First-principles data

Crystal	Space group	Case	Functional	Remark	Result
monoclinic Y₂O₃	P2₁/m	+1.5% (010) biaxial strain, out-of-plane dimension fixed	PBEsol	-	harmonic mean of the directional hole effective masses 1.189 m_e; strain energy 6.752 meV per atom; mean in-plane stress (negative in compression) 5.373 GPa
cubic ScPb₂BiO₆	Fm3̄m	-	LDA	doubtful	harmonic mean of the directional hole effective masses 1.493 m_e
monoclinic ordered Ta₀.₅Nb₀.₅VO₅	Pm	5 GPa	r2SCAN	-	harmonic mean of the directional hole effective masses 2.467 m_e
orthorhombic ordered Ba₀.₅Sr₀.₅ZrO₃	Imm2	-	PBE	doubtful: the cell may not be fully relaxed	harmonic mean of the directional hole effective masses 1.293 m_e
SrGa2Se4	Cccm	-1.2% biaxial strain in the (010) plane	LDA	doubtful	harmonic mean of the directional hole effective masses 0.673 m_e
monoclinic ordered AlP₀.₇₅Sb₀.₂₅	Cm	-	r2SCAN	doubtful	harmonic mean of the directional hole effective masses 0.301 m_e
rhombohedral TiSi₆C₇	R3m	(0001)-plane biaxial strain: +1.5%	PBEsol	-	harmonic mean of the directional hole effective masses 3.104 m_e; strain energy 7.699 meV per atom; mean in-plane stress (negative in compression) 7.551 GPa
MnBi₂Se₂Te₂	-	sheet	vdW-DF2	-	harmonic mean of the directional hole effective masses 0.346 m_e; maximum spin magnetic moment on a single atom 4.526 Bohr magnetons
orthorhombic AlB₇N₈	Fmm2	-	r2SCAN+rVV10	doubtful	harmonic mean of the directional hole effective masses 1.297 m_e
trigonal SbBN₂	P3̄m1	-	GLLB-SC	-	harmonic mean of the directional hole effective masses 0.573 m_e
La4O3S3	P2/m	at 1.5 GPa	PBEsol+D3(BJ)	doubtful	harmonic mean of the directional hole effective masses 0.592 m_e
orthorhombic Si₂N₂O	Cmc2₁	(100)-plane biaxial strain: +3%	PBEsol	-	harmonic mean of the directional hole effective masses 2.317 m_e; strain energy 18.87 meV per atom; mean in-plane stress (negative in compression) 8.618 GPa
tetragonal ordered Cs₀.₅Rb₀.₅H	P4/mmm	-	WC+SOC	-	harmonic mean of the directional hole effective masses 0.423 m_e
triclinic CHfSiO₆	P1	-	PBE	-	harmonic mean of the directional hole effective masses 2.801 m_e
monoclinic ordered Ge₀.₂₅Si₀.₇₅O₂	C2	(001)-plane biaxial strain: +2%	PBEsol	-	harmonic mean of the directional hole effective masses 2.299 m_e
Sr2HfTiO6	P4/mmm	at 8 GPa	PBEsol	doubtful	harmonic mean of the directional hole effective masses 1.205 m_e
orthorhombic ordered Cd₀.₄Zn₀.₆Se₀.₈Te₀.₂	Imm2	-	PBE	doubtful	harmonic mean of the directional hole effective masses 0.177 m_e
alpha-HgS	-	-	PBE+D4	-	harmonic mean of the directional hole effective masses 1.051 m_e
monoclinic AlTaO₄	C2/m	(001)-plane biaxial strain: -2%	PBEsol	-	harmonic mean of the directional hole effective masses 2.463 m_e; strain energy 12.86 meV per atom; mean in-plane stress (negative in compression) -8.639 GPa
monoclinic ScTaO₄	P2₁/c	-	RPBE	-	harmonic mean of the directional hole effective masses 1.463 m_e
cubic perovskite CsCdF3	Pm-3m	-	PBEsol+D3(BJ)	doubtful	harmonic mean of the directional hole effective masses 1.024 m_e
VO	R-3m	-	PBE	doubtful	harmonic mean of the directional hole effective masses 3.511 m_e
half-Heusler ZrCoBi	-	-	GLLB-SC	-	harmonic mean of the directional hole effective masses 0.415 m_e
Cd3S2Se	P31m	-	PBEsol	-	harmonic mean of the directional hole effective masses 0.262 m_e
monoclinic InAl₅PAs₅	Cm	-	LDA	doubtful	harmonic mean of the directional hole effective masses 0.226 m_e
monoclinic Cd₆S₂SeTe₃	Cm	-	PBE+D3	-	harmonic mean of the directional hole effective masses 0.212 m_e
trigonal Cs₃Ta₂NbO₉	P3̄m1	-	PBE	doubtful	harmonic mean of the directional hole effective masses 0.589 m_e
monoclinic GeSi₂N₄	Pm	(100)-plane biaxial strain: -2.4%	GFN1-xTB (tight binding)	-	harmonic mean of the directional hole effective masses 2.152 m_e; strain energy 12.96 meV per atom; mean in-plane stress (negative in compression) -7.476 GPa
rhombohedral Cs₄InNbBr₁₂	R3̄m	[112̄0] axis strained uniaxially by +0.8%	PBE	doubtful	harmonic mean of the directional hole effective masses 2.240 m_e
monoclinic Nb₂O₅	P2/m	[010] axis strained uniaxially by -3%	PBE	-	harmonic mean of the directional hole effective masses 1.780 m_e; strain energy 12.32 meV per atom; uniaxial stress (tension positive) -8.225 GPa
tetragonal ZnSn₃O₄	P4mm	-	LDA	-	harmonic mean of the directional hole effective masses 0.937 m_e
MnAl2O4 spinel	Fd-3m	-	LDA+U	doubtful	harmonic mean of the directional hole effective masses 1.658 m_e